compound  symmetry  functional  remark  result
C8H6CdCl2N4  Cmcm, No. 63  HSE06  -  high-frequency dielectric constant 3.07; refractive index (RI) 1.75; birefringence Δn 0.351; below-bandgap Fresnel reflectance 0.075; electronic polarisability 24.4 Å³ per formula unit
KY(TeO3)2  Pnma, No. 62  HSE06  -  high-frequency dielectric constant 3.20; refractive index (RI) 1.79; birefringence Δn 0.080; below-bandgap Fresnel reflectance 0.080; electronic polarisability 17.8 Å³ per formula unit
Ti2Ni2InSb  I-42d, No. 122  r2SCAN  -  high-frequency dielectric constant 23.0; phonon contribution to the static permittivity 7.42; refractive index (RI) 4.79; birefringence Δn 0.011; below-bandgap Fresnel reflectance 0.429; electronic polarisability 21.6 Å³ per formula unit
BiCrAsO6  C2, No. 5  r²SCAN+U and HSE06  -  high-frequency dielectric constant 5.52; phonon contribution to the static permittivity 27.8; refractive index (RI) 2.35; birefringence Δn 0.188; below-bandgap Fresnel reflectance 0.162; electronic polarisability 15.3 Å³ per formula unit
ferrous hydroxychloride  C2/m, No. 12  r²SCAN+U and HSE06  has imaginary modes  high-frequency dielectric constant 2.99; refractive index (RI) 1.73; birefringence Δn 0.037; below-bandgap Fresnel reflectance 0.071; electronic polarisability 9.79 Å³ per formula unit; maximum polar-mode LO frequency ωLO 3741 cm^-1
Mg6NiO8  Fm-3m  r²SCAN+U  -  high-frequency dielectric constant 3.66; phonon contribution to the static permittivity 4.77; refractive index (RI) 1.91; birefringence Δn 0.000; below-bandgap Fresnel reflectance 0.098; electronic polarisability 16.2 Å³ per formula unit
InNbB2O6  Pmn21, No. 31  HSE06  -  high-frequency dielectric constant 3.73; refractive index (RI) 1.93; birefringence Δn 0.045; below-bandgap Fresnel reflectance 0.101; electronic polarisability 16.0 Å³ per formula unit
NaMnGe2O6  C2/c, No. 15  r²SCAN+U and HSE06  -  high-frequency dielectric constant 3.54; phonon contribution to the static permittivity 5.50; refractive index (RI) 1.88; birefringence Δn 0.132; below-bandgap Fresnel reflectance 0.093; electronic polarisability 12.7 Å³ per formula unit
CuCoP2O7  P1  r²SCAN+U and HSE06  -  high-frequency dielectric constant 3.11; phonon contribution to the static permittivity 7.24; refractive index (RI) 1.76; birefringence Δn 0.086; below-bandgap Fresnel reflectance 0.076; electronic polarisability 11.9 Å³ per formula unit
Bi2P4O13  C2/c, No. 15  HSE06  -  high-frequency dielectric constant 3.00; refractive index (RI) 1.73; birefringence Δn 0.059; below-bandgap Fresnel reflectance 0.072; electronic polarisability 25.3 Å³ per formula unit
KNaSnF6  Pna21, No. 33  r2SCAN  -  high-frequency dielectric constant 1.90; phonon contribution to the static permittivity 2.88; refractive index (RI) 1.38; birefringence Δn 0.007; below-bandgap Fresnel reflectance 0.025; electronic polarisability 7.88 Å³ per formula unit
BaGdCuTe3  Cmcm  r²SCAN+rVV10 and PBEsol  -  high-frequency dielectric constant 9.91; phonon contribution to the static permittivity 7.31; refractive index (RI) 3.15; birefringence Δn 0.288; below-bandgap Fresnel reflectance 0.268; electronic polarisability 33.4 Å³ per formula unit